| compound | space group | functional | result |
|---|---|---|---|
| ThTl2I4Cl2 | C2/m, No. 12 | r2SCAN+rVV10 | 5p-projected electron count per I site in the occupied bands 5.2; occupied I 5p band center relative to the valence band maximum -1.07 eV; 3p-projected electron count per Cl site in the occupied bands 5.3; occupied Cl 3p band center relative to the valence band maximum -2.27 eV |
| C18H16CdN14O2 | P-1, No. 2 | r2SCAN+rVV10 | 2p-projected electron count per N site in the occupied bands 3.4; occupied N 2p band center relative to the valence band maximum -4.22 eV; 1s-projected electron count per H site in the occupied bands 0.6; occupied H 1s band center relative to the valence band maximum -6.36 eV |
| RbLuN4H8 | C2/c, No. 15 | r2SCAN meta-GGA | 2p-projected electron count per N site in the occupied bands 4.4; occupied N 2p band center relative to the valence band maximum -2.82 eV; 1s-projected electron count per H site in the occupied bands 0.4; occupied H 1s band center relative to the valence band maximum -5.66 eV |
| SnMn2Sr2O8 | C2/m, No. 12 | r2SCAN+U | 3d-projected electron count per Mn site in the occupied bands 4.8; occupied Mn 3d band center relative to the valence band maximum -3.74 eV; 5s-projected electron count per Sn site in the occupied bands 0.6; occupied Sn 5s band center relative to the valence band maximum -6.11 eV; 5p-projected electron count per Sn site in the occupied bands 0.8; occupied Sn 5p band center relative to the valence band maximum -3.79 eV |
| copper tungstate (CuWO4) | P2_1/c, No. 14 | r2SCAN+U | 3d-projected electron count per Cu site in the occupied bands 9.1; occupied Cu 3d band center relative to the valence band maximum -3.27 eV; 5d-projected electron count per W site in the occupied bands 3.0; occupied W 5d band center relative to the valence band maximum -4.54 eV; 2p-projected electron count per O site in the occupied bands 4.9; occupied O 2p band center relative to the valence band maximum -2.95 eV |
| C8H8CuN2O6 | P2_1/c, No. 14 | r2SCAN+rVV10 | 2p-projected electron count per C site in the occupied bands 2.3; occupied C 2p band center relative to the valence band maximum -5.61 eV; 2p-projected electron count per O site in the occupied bands 4.7; occupied O 2p band center relative to the valence band maximum -4.15 eV |
| Cu4Hf2ScSi4 | Immm, No. 71 | r2SCAN meta-GGA | 3d-projected electron count per Sc site in the occupied bands 2.0; mean energy of the filled scandium 3d states measured from the Fermi level -2.36 eV; 5d-projected electron count per Hf site in the occupied bands 3.3; mean energy of the filled hafnium 5d states measured from the Fermi level -3.35 eV; 3d-projected electron count per Cu site in the occupied bands 9.7; mean energy of the filled copper 3d states measured from the Fermi level -4.36 eV |
| Nb4Fe2In5 | P2/m | r2SCAN meta-GGA | 4d-projected electron count per Nb site in the occupied bands 4.4; mean energy of the filled niobium 4d states measured from the Fermi level -2.34 eV; 3d-projected electron count per Fe site in the occupied bands 6.7; mean energy of the filled iron 3d states measured from the Fermi level -2.44 eV; 5s-projected electron count per In site in the occupied bands 1.0; mean energy of the filled indium 5s states measured from the Fermi level -6.39 eV |
| Tl4Te2Se5 | Cm, No. 8 | r2SCAN+rVV10 | 4p-projected electron count per Se site in the occupied bands 4.4; occupied Se 4p band center relative to the valence band maximum -2.48 eV |
| Ni7Yb3B2 | P6_3/mmc, No. 194 | r2SCAN meta-GGA | 5d-projected electron count per Yb site in the occupied bands 2.2; mean energy of the filled ytterbium 5d states measured from the Fermi level -2.89 eV; 4f-projected electron count per Yb site in the occupied bands 13.6; mean energy of the filled ytterbium 4f states measured from the Fermi level -0.62 eV; 3d-projected electron count per Ni site in the occupied bands 8.8; mean energy of the filled nickel 3d states measured from the Fermi level -2.13 eV |
| Na7O2I3 | I4/mmm, No. 139 | r2SCAN meta-GGA | 2p-projected electron count per O site in the occupied bands 5.4; occupied O 2p band center relative to the valence band maximum -0.24 eV; 5p-projected electron count per I site in the occupied bands 5.7; occupied I 5p band center relative to the valence band maximum -2.72 eV |
| Pd7ZnP2 | I4/mmm | r2SCAN meta-GGA | 4d-projected electron count per Pd site in the occupied bands 9.2; mean energy of the filled palladium 4d states measured from the Fermi level -3.35 eV; 3d-projected electron count per Zn site in the occupied bands 10; mean energy of the filled zinc 3d states measured from the Fermi level -6.97 eV; 3p-projected electron count per P site in the occupied bands 3.5; mean energy of the filled phosphorus 3p states measured from the Fermi level -5.47 eV |